- dissociation of adsorbed CH<sub>3</sub>CH(CH<sub>3</sub>)OH into adsorbed CH<sub>3</sub>C(CH<sub>3</sub>)OH and H on Ru(0001) at an EtCp precoverage of 1.9 nm⁻², A = 1.59 nm²: harmonic transition-state theory on r²SCAN+rVV10//rev-vdW-DF2 (remark: the same calculation in rev-vdW-DF2 missed its lab check on clean surfaces' barriers; any barrier to entering the layer is left out; may be too fast, as any rise to the separated fragments isn't counted) log10(s<sub>r</sub>) at 300 °C, with s<sub>r</sub> the reactive sticking coefficient without blocking by the layer -4.7
- the reaction Mo(PhEt)2* → Mo(cyclo[C(CHCH3)CHCHCHCHCH])(PhEt)* + H* on Mo(110) precovered with 9.1 H per nm², 1.75 nm² cell, PhEt: ethylbenzene: harmonic transition-state theory on r²SCAN+rVV10//rev-vdW-DF2 (remark: the same calculation in rev-vdW-DF2 missed its lab check on clean surfaces' barriers; any barrier to entering the layer is left out; may be too fast, as any rise to the separated fragments isn't counted) log10(s<sub>r</sub>) at 300 °C, with s<sub>r</sub> the reactive sticking coefficient without blocking by the layer 0.0
- the reaction MoOCl4* → MoCl4* + O* on Si-terminated tetragonal MoSi2(112) precovered with 12.1 O per nm², 1.24 nm² cell: harmonic transition-state theory on rev-vdW-DF2 (remark: this method missed its lab check on clean surfaces' barriers; the layer has a lower arrangement that the search missed; the barrier may be too high, as the path starts above the reactants' lowest state; the surface itself rearranges; may include a further rebuilding of the surface; may be too fast, as any rise to the separated fragments isn't counted) log10(s<sub>r</sub>) at 300 °C, with s<sub>r</sub> the reactive sticking coefficient without blocking by the layer -9.9
- reaction Rh(acac)3* → Rh(acac)2* + acac* on Si-terminated MnP-type RhSi(011) (axes b < a < c) precovered with 2.5 N(CH3)2 per nm², 1.58 nm² cell, acac: acetylacetonate: harmonic transition-state theory on optB88-vdW//rev-vdW-DF2 (remark: the same calculation in rev-vdW-DF2 missed its lab check on clean surfaces' barriers; a lower path may have been missed; any barrier to entering the layer is left out; may be too fast, as any rise to the separated fragments isn't counted) log10(s<sub>r</sub>) at 300 °C, with s<sub>r</sub> the reactive sticking coefficient without blocking by the layer -6.1
- reaction AlH3(N(CH3)3)* → AlH3* + N(CH3)3* on Ir(111) precovered with 11.6 Al per nm², A = 1.03 nm²: harmonic transition-state theory on r²SCAN+rVV10//rev-vdW-DF2 (remark: the same calculation in rev-vdW-DF2 missed its lab check on clean surfaces' barriers; the barrier may be too high, as the path starts above the reactants' lowest state; the saddle has no imaginary mode on a rigid slab; the search may have missed a lower arrangement of the layer; may be too fast, as any rise to the separated fragments isn't counted) log₁₀ of the surface reaction probability per collision from the gas phase at 300 °C 0.0
- the reaction Si3H8* → SiH3SiH2SiH2* + H* on Si-terminated CoSi2(111): harmonic transition-state theory on RPBE//rev-vdW-DF2 (remark: the saddle is mainly another motion than the bond's breaking) log₁₀ of the surface reaction probability per collision from the gas phase at 300 °C -9.8
- reaction Rh(acac)(CO)2* → Rh(CH3C(O)CHC(CH2)O)(CO)2* + H* on Rh(111) precovered with 23.5 B per nm², 1.57 nm² cell, acac: acetylacetonate: harmonic transition-state theory on r²SCAN+rVV10//rev-vdW-DF2 (remark: the same calculation in rev-vdW-DF2 missed its lab check on clean surfaces' barriers; the layer has a lower arrangement that the search missed; the barrier may be too high, as the path starts above the reactants' lowest state; the surface itself rearranges; the search may have missed a lower arrangement of the layer; the slab's lower magnetic state isn't used; may be too fast, as any rise to the separated fragments isn't counted) log₁₀ of the surface reaction probability per collision from the gas phase at 300 °C 0.0
- reaction Al(CH3)3* → Al(CH3)2* + CH3* on Al-terminated θ-CuAl2(001) precovered with 1.6 hfac per nm², 1.83 nm² cell, hfac: hexafluoroacetylacetonate: harmonic transition-state theory on RPBE//rev-vdW-DF2 (remark: the barrier may be far too high, as the path may not begin at the reactant's lowest pose; the surface itself rearranges; the layer rearranges into a higher form than its reference, and a lower one may exist; may be too fast, as any rise to the separated fragments isn't counted) log10(s<sub>r</sub>) at 300 °C, with s<sub>r</sub> the reactive sticking coefficient without blocking by the layer -12.6
- reaction TaCp(CO)4* → TaCp(CO)3* + CO* on Al-terminated Al3Ta(110) precovered with 17.2 Al per nm², A = 1.86 nm²: harmonic transition-state theory on RPBE//rev-vdW-DF2 (remark: may be too fast, as any rise to the separated fragments isn't counted) log₁₀ of the surface reaction probability per collision from the gas phase at 300 °C -21.2
- reaction Al(CH3CH(CH2)CH3)3* → Al(CH3CH(CH2)CH3)2* + CH3CH(CH2)CH3* on Al/Ni-terminated NiAl(110) precovered with 1.8 (Cp) per nm², A = 1.64 nm²: harmonic transition-state theory on RPBE//rev-vdW-DF2 (remark: the saddle has no imaginary mode on a rigid slab; getting through the layer probably has a higher barrier; may be too fast, as any rise to the separated fragments isn't counted) log10(s<sub>r</sub>) at 300 °C, with s<sub>r</sub> the reactive sticking coefficient without blocking by the layer -20.6
- Al(C<sub>2</sub>H<sub>5</sub>)<sub>3</sub>* → Al(C<sub>2</sub>H<sub>5</sub>)<sub>2</sub>* + C<sub>2</sub>H<sub>5</sub>* on the Al/Sc-terminated Al<sub>3</sub>Sc(111) surface with 16.4 preadsorbed Al atoms/nm², A = 1.16 nm²: harmonic transition-state theory on rev-vdW-DF2 (remark: this method missed its lab check on clean surfaces' barriers; may be too fast, as any rise to the separated fragments isn't counted) log₁₀ of the surface reaction probability per collision from the gas phase at 300 °C 0.0
- surface reaction AlH(CH<sub>3</sub>)Cl_ads → AlH(CH<sub>3</sub>)_ads + Cl_ads on IrAl(110), Al/Ir termination: harmonic transition-state theory on RPBE//rev-vdW-DF2 log₁₀ of the surface reaction probability per collision from the gas phase at 300 °C 0.0
- the reaction Al(iPr-amd)Cl2* → Al(iPr-amd)Cl* + Cl* on Al/Co-terminated CoAl(110), iPr-amd: N,N'-diisopropylacetamidinate: harmonic transition-state theory on optB88-vdW//rev-vdW-DF2 (remark: the same calculation in rev-vdW-DF2 missed its lab check on barriers) log₁₀ of the surface reaction probability per collision from the gas phase at 300 °C 0.0